Computed values

r2SCAN run on Zr4Al3 (P6/mmm), (11-20) face finished: specific surface energy = 1.95 J m-2
r2SCAN run on Rh6AgIn5 (Cmmm) finished: G = 72 GPa, Young's modulus = 190 GPa